Crystal; Space group; Theory; DOS within ~0.4 eV of EF [states/eV per atom]; Maximum local spin moment [μB]
monoclinic CrRh2; No. 12; PBEsol; 1.157; 1.115